{"compound": "trigonal NbWVO9", "space_group": "P3m1", "method": "r²SCAN", "ρ [g/cm^3]": 4.681, "mean NN distance [Å]": 1.802, "unit-cell parameter a [Å]": 5.402, "lattice parameter c [Å]": 6.620}